According to HSE06 hybrid DFT, Ag2Mg2Sr3Sb4 [P-3m1] (keeping the Sr3Mg2Ag2As4 lattice) has a calculated band gap of 0.3 eV.
At the r2SCAN meta-GGA level, SnCu2MgS4 [I-42m] shows a formation energy of -0.7 eV per atom.
At the HSE06 hybrid DFT level, YB2 (yttrium diboride) [P6/mmm] (keeping the NpB2 lattice) shows a density of states within about 0.4 eV of the Fermi level of 0.264 states/eV per atom.
At the SOGGA11 level, CCl3F3Ge [C2/m] (remark: doubtful: it includes the strain energy of another functional's geometry) shows a formation energy of -1.2 eV per atom.
At the mBJ level, ordered AgBS0.5Se1.5 [C2] (ordered C2 structure with 33% unlike-atom pairs) shows a calculated band gap of 2.5 eV.
At the vdW-DF3-opt2 level, 2H-BaNiO3 [P63/mmc] (remark: doubtful) shows a hole mass (harmonic mean over directions) of 2.186 m_e.
According to r2SCAN meta-GGA, Pb5Al6 [R-3c] has a bulk modulus of 44 GPa.
At the r2SCAN+rVV10 level, C8H4N2S2 [P2_1/c] (pressure: 6 GPa) shows a hole mass (harmonic mean over directions) of 1.559 m_e.
At the vdW-DF3-opt2 level, rock salt cadmium oxide (+2% (001) biaxial strain) shows a density of states within about 0.2 eV of the Fermi level of 0.193 states/eV per atom, a mean Fermi velocity of 2.312 10⁵ m/s, an energy relative to the unstrained cell of 5.848 meV/atom and a mean in-plane stress, positive in tension of 3.450 GPa.
According to r2SCAN+rVV10, GeBiSbTe4 [Cm] has a volume of 32 Å³ per atom.
According to DFT-LDA, ordered MgS0.125Se0.875 [P3m1] has an electron effective mass of 0.19 electron masses.
At the HSE06 hybrid DFT level, HfK2PoO6 [Fm-3m] (remark: doubtful) shows a hole mass (harmonic mean over directions) of 1.386 m_e.
According to MS-B86bl, Al2Mo2Ti [P4/mbm] has a volume of 16 Å³ per atom.
According to r2SCAN meta-GGA, Ag3GeS4 [Pmn2_1] (uniaxial strain ∥ [001]: -1%) has a density of states within about 0.4 eV of the Fermi level of 0.602 states/eV per atom, an energy relative to the unstrained cell of 0.416 meV/atom and a uniaxial stress, positive in tension of -0.570 GPa.
According to r2SCAN meta-GGA, CaSrTeO5 [P1] (remark: doubtful) has a hole mass (harmonic mean over directions) of 3.329 m_e.
According to r2SCAN meta-GGA, wolframite-type gallium tantalate [P2/c] (+3% (001) biaxial strain) (remark: doubtful) has a hole mass (harmonic mean over directions) of 1.654 m_e.
According to rVV10, C6H13ClN2 [Cmc2_1] (pressure: 2 GPa) (remark: without LO-TO splitting) has a highest zone-center phonon of 3108 cm⁻¹.
At the DFT (PBEsol) level, ZnCu3Au4 [I4/mmm] shows a formation energy of -0.1 eV per atom.
At the r2SCAN meta-GGA level, ordered Fe2NiAl0.5Ga0.5 [P-4m2] shows a volume of 12 Å³ per atom.
According to rVV10, C14H8Se2 [P21/c] has an electron effective mass of 2.11 electron masses.
According to HSE06 hybrid DFT, Cu5NiRh4 [P3m1] (-1% (0001) biaxial strain) has a magnetic moment of 0.2 μB per atom.
At the TASK level, C10H18Br2N4S2Sn [P-1] (pressure: 1 GPa) shows a calculated smallest direct gap of 4.287 eV.
According to rVV10, OsNa2Cl6 [R-3] has a largest spin moment on one atom of 1.271 μB.
At the r2SCAN meta-GGA level, SnPb3Te4 [Cmmm] shows a density of 7.574 g/cm³, a mean distance to the nearest neighbour of 3.231 Å, a lattice constant a of 9.190 Å, a lattice constant b of 12.99 Å, a lattice constant c of 4.593 Å and a mean distance from the Te site to its 6 nearest neighbours of 3.249 Å.